Calculations on InAlSe₂ (Cc, No. 9) with BEEF-vdW (remark: doubtful: it includes the strain energy of another functional's geometry) yield an E_f of -0.6 eV atom⁻¹.
Calculations on a neutral Zn vacancy (site 1 of 4) in YPd4Zn8 (C2/m) (26-atom cell) with r2SCAN yield an average DOS within approximately ±0.4 eV of the Fermi level of 0.413 states/eV per atom.
Calculations on a substitutional aluminum impurity at the gallium site in BaMnGa₃ (P4/mmm, No. 123) (1 of 18 replaced) with r2SCAN yield an average of the 2 shortest interatomic distances from the doping site of 2.427 angstrom and a relative change in mean atomic volume of 0.057 %.
With LDA, we obtain for Ta₃TeS (Cmcm, No. 63) an average DOS within approximately ±0.4 eV of the Fermi level of 0.611 states/eV per atom.
Calculations on the NiSnSb₂(112̄0) surface (P3m1, No. 156) (4.1 Å thick film) with r2SCAN yield an average DOS within approximately ±0.2 eV of the Fermi level of 0.689 states/eV per atom.
Calculations on Mn substituting for Mo (site 2 of 4) in MoRu2 (P3m1) (25% Mn) with PBEsol yield a unit-cell edge length a of 2.709 angstrom, a lattice constant c of 25.70 angstrom, an average of the 12 shortest interatomic distances from the doping site of 2.610 angstrom and a relative change in mean atomic volume of -2.723 %.
Calculations on the Nb₂VMo(110) surface (Fm3̄m, No. 225) (11.2 Å thick film) with PBEsol yield a work function Φ of 4.6 eV.
With PBEsol, we obtain for YCoSb₂ (P4/nmm, No. 129) (remark: without LO-TO splitting) an ω_max(Γ) of 232 cm⁻¹.
With PBEsol, we obtain for CrRh2Ni5 (Pbam) an average DOS within approximately ±0.4 eV of the Fermi level of 1.492 states/eV per atom.
With r2SCAN+D4, we obtain for a neutral cesium self-interstitial in cesium strontium fluoride (P4/mbm, No. 127) (30-atom supercell) (remark: doubtful: the moment doesn't fit the electron count, so bands are partly filled on this k-mesh) a net spin magnetization integrated over the cell of 0.889 μB and a maximum local spin moment of 0.114 μB.
Calculations on FeCo₃Pt₄Ni₆ (Pm, No. 6) with MACE-MPA-0 (machine-learned potential) yield a transverse elastic wave velocity in the polycrystal of 2.674 km/s and a θD from elastic constants of 380.7 K.
With HISS, we obtain for a substitutional indium impurity at the silver site (10-fold site) in SrAg₈Ga₄ (P1̄, No. 2) (1 of 16 replaced) an average DOS within approximately ±0.4 eV of the Fermi level of 0.246 states/eV per atom.
Calculations on the BaScAuS₃(110) surface (Cmcm, No. 63) (3.8 Å thick film) with r2SCAN yield a surface energy of 0.6 J/m^2.
With HSE06, we obtain for the Zr₄CoPd(101) surface (P4/mcc, No. 124) (6.2 Å thick film) a calculated energy gap of 0.0 eV.
Calculations on a (10-10) film of LiTl2TiCl6 (about 12 Å thick (on the ordered crystal's own axes), with Br for the outermost Cl) with HSE06 yield an ionization potential (IP) of 5.8 eV.
With HSE06, we obtain for Ga substituting for Pb (site 3 of 4) in Pb4Sn3S7 (C2) (1 in 8) a calculated energy gap between occupied and unoccupied states of 0.000 eV.
Calculations on the CsVI₃(101̄0) surface (P6₃/mmc, No. 194) (13.8 Å thick film) with mBEEF (remark: not the ground state) yield an ionization potential (IP) of 4.2 eV.
Calculations on a neutral vacant manganese site in Nb₅Mn (P4/mmm, No. 123) (Nb-rich case, periodic cell with 24 atoms) with r2SCAN+SOC (remark: doubtful: it includes the strain energy of another functional's geometry) yield an energy of formation of 2.3 eV.
Calculations on neutral calcium on the barium site (4-fold site) in Ba₃CaMg (Cmcm, No. 63) (vs. pure elements, 30 atoms/cell) with r2SCAN yield an energy of formation of 0.0 eV.
With HSE06, we obtain for a substitutional silver impurity at the lead site (5-fold site) in Pb₃CdS₄ (Imm2, No. 44) (1 of 9 replaced) (remark: doubtful: the run may have ended in a false, metastable or unconverged electronic or spin state) a calculated widest DOS gap near the Fermi level EF of 1.250 eV.
Calculations on the Ta₁₀W(001) surface (C2/m, No. 12) (6.2 Å thick film) with LDA yield a work function Φ of 3.6 eV.
With PBEsol, we obtain for VMo4Si10 (I4/mmm) a bulk elastic modulus of 212 GPa.
Calculations on a (100)-oriented film of FeIr₂Pt (roughly 8 Å in thickness, outermost Fe sites occupied by Mn) with LDA yield a magnetization M of 0.9 μ_B/atom.
Calculations on a substitutional tantalum impurity at the titanium site in A15 Ti₃Pt (1 of 24 replaced) with r2SCAN+SOC (remark: doubtful: it includes the strain energy of another functional's geometry) yield a ΔE_sub of 0.1 eV.